Simulation summary

[r2SCAN+rVV10] SiO2(101) (α-cristobalite, 4.9 single silanols/nm²), band of the Si-O stretch of O bonded to Hf and Si (mixed with the Hf-O stretch of O bonded to Hf and Si; one mode per cell) at the reacting site after the step Hf-O-H* + AlMe3 → Hf-O-AlMe2* + CH4 (earlier: HfCl4 binds at O-H and loses Cl as HCl, then H2O replaces the grafted group's Cl with OH, releasing HCl (three times)), 1.6 nm² supercell (remark: not checked against measurements; the product may have lower forms): integrated IR absorption intensity per cell, polarised along the surface normal = 230 km/mol
[r2SCAN-D4//ωB97X-D3(BJ)] gas-phase reaction between Zn(C2H5)2 and atomic O yielding Zn(CH3CH)(C2H5) and OH by abstraction: ΔH_rxn at 298 K = -58.5 kJ/mol
[r2SCAN+rVV10] pristine Ir(111), band of the in-plane vibration of H bonded to three Ir (the higher in wavenumber of 2 such; one mode per cell) at the reacting site before the step F* + H* → HF (earlier: HF dissociates at a bond to H), 1.0 nm² supercell (remark: not checked against measurements): integrated IR absorption intensity per cell, polarised along the surface normal = 0.1 km/mol
[HSE06] 4H-SiC (P63mc), Si on C's site next to vanadium (V, which isn't a vacancy) on Si's site, 4H polytype, charge 0, spin 1/2, on the quasi-cubic site of C and the quasi-cubic site of Si, about C1 symmetry, nucleus: C with 3 Si at 1.86 to 1.90 Å and 1 V at 1.90 Å, 1.9 Å from the atom with the most spin: ¹³C hyperfine A-tensor eigenvalue closest to zero = -15.6 MHz, ¹³C hyperfine tensor eigenvalue with the second-largest absolute value = -17.0 MHz, largest-magnitude principal value of the ¹³C hyperfine tensor = -22.4 MHz, core spin-polarisation contribution to the ¹³C Fermi contact term = 5.91 MHz
[LAK on r2SCAN geometries] amorphous ternary oxide containing indium and zinc in a mole ratio of 1 to 2, Zn atom (bonded to 4 O; 2.87 Å from the defect) at an O vacancy (charge 0; the missing O was bonded to 3 Zn; nearest metals Zn at 1.5 Å, Zn at 1.7 Å, Zn at 1.7 Å, Zn at 2.9 Å and Zn at 3.2 Å) (remark: such values missed their lab check; a learned potential made the glass): ⁶⁷Zn C_Q = -21.5 MHz
[r2SCAN] bixbyite indium oxide, nearest-neighbor V(In)–Mo(In) pair, most stable configuration of each charge state (remark: not checked against measurements): Ω_rel at q = 0 = -0.8 Å^3, minimum dE_f/dε over defect orientations for biaxial tensile strain in the (001) plane, charge state 0 = -33 meV/%, maximum dE_f/dε over defect orientations for biaxial tensile strain in the (001) plane, charge state 0 = 31 meV/%, rate of change of the formation energy with uniaxial-stress tensile strain along [110], q = 0, lowest value over orientations = -21 meV/%, dE_f/dε for uniaxial stress ∥ [110] (ε > 0 in tension, q = 0, max. over orientations) = 32 meV/%
[r2SCAN] titanium nitride (Fm-3m), point defect Ga(N): partial charge on gallium from Bader analysis = -1.08 e, local magnetic moment on Ga = 0 μB, Ω_rel = 12.8 Å^3, nearest Ga–Ti separation = 2.30 Å
[PBE0-D3(BJ) on a saddle from the learned potential OrbMol-v2] bimolecular oxidative-addition reaction between MoI4(g) and N2H4(g) producing Mo(NH2)2I4(g) (remark: not checked against measurements; DFT didn't confirm this saddle): saddle-point electronic energy relative to the reactant asymptote on the singlet PES (step 2 of 2) = 66.4 kJ/mol
[rev-vdW-DF2] CH adsorbed on Al/Co-terminated CoAl(110) precovered with 3.3 Al(CH3) per nm², 0.91 nm² cell: net Bader charge of the adsorbate = -0.89 e, ΔWF on adsorption = -0.11 eV, highest-frequency harmonic mode of the adsorbate = 2948 cm⁻¹
[r2SCAN] Ge DB (three Ge back bonds) with the DB atom replaced by P near the HfO2/Ge(001) interface, bottom interface Ge(001)/HfO2, no. 2, 0.6 Å on the Ge side (remark: one site in one model; includes a wider rearrangement of the stack; not checked against measurements): passivation reaction energy (negative if exothermic) exchanging atoms with black P and Ge (Fermi level at mid-gap of Ge) = -0.56 eV
[HSE06 on r2SCAN geometries] Tl-doped Si3Ge (P-4m2, 2.08% of Si sites substituted, 7.5×10²⁰ cm⁻³), chemically ordered alloy, supercell of neutral dopants, mm2 dopant site with 2 Si and 2 Ge nearest neighbors, lattice constants from undoped r2SCAN, SOC not included (remark: not checked against measurements; another form is close in energy, and other methods may prefer it): change in energy with doping of the lowest level arising from valence band edge splitting = -0.712 eV, lowest-sublevel spectral weight of the split valence band edge E_v = 8 %, energy of the second-lowest VBM-derived level in the doped crystal relative to the undoped VBM = 0.187 eV, weight of the second-lowest split VBM level in the spectral function = 44 %, doping-induced shift of the third-lowest split valence band edge level = 0.289 eV, weight of the third-lowest level split from the VBM = 40 %
[r2SCAN with a full core hole] a-InGaZnO4 model prepared by cooling at 270 K/ps, O atom (neighbours Zn at 1.86 Å (which has 3 O), Ga at 1.92 Å (4 O), Zn at 2.14 Å (5 O), In at 2.27 Å (5 O); 3.47 Å from the defect) at an O vacancy (charge +2; the missing O was bonded to 1 In and 2 Zn; nearest metals Zn at 2.6 Å, Zn at 2.7 Å, In at 3.1 Å, Zn at 3.5 Å and Ga at 3.6 Å), 1 eV smearing, energy calibration from the experimental ZnO peak position (remark: not checked against measurements; a learned potential made the glass; includes a lasting rearrangement of the glass): X-ray absorption cross-section σ at O K-edge peak 1 of 4 = 1.02 Mb, O K-edge absorption cross section at the 2nd of 4 peaks = 0.88 Mb, σ_peak (O K-edge XAS, peak 3 of 4) = 0.60 Mb, oxygen K-edge X-ray absorption cross section at peak 4 of 4 = 0.41 Mb